First-principles data

* Li2CoSiO4 (P2_1, monoclinic): r2SCAN+U largest local moment 2.49 Bohr magnetons, magnetization 0.00 T, energy gain of the FM state over the most stable alternative spin configuration -2 meV per magnetic atom
* Ca4MnO5 (Immm, orthorhombic): r2SCAN+U largest local moment 4.32 Bohr magnetons, magnetization 0.00 T, energy gain of the FM state over the most stable alternative spin configuration -11 meV per magnetic atom
* Fe4NiP (C2/m, monoclinic): r2SCAN meta-GGA largest local moment 2.69 Bohr magnetons, magnetization 1.88 T, absolute value of the spin polarization at EF 36 %, energy gain of the FM state over the most stable alternative spin configuration 86 meV per magnetic atom
* K2CuFeCl6 (P2_1, monoclinic): r2SCAN+rVV10 (remark: the magnetic order is undecided) largest local moment 3.64 Bohr magnetons, magnetization 0.26 T, absolute value of the spin polarization at EF 100 %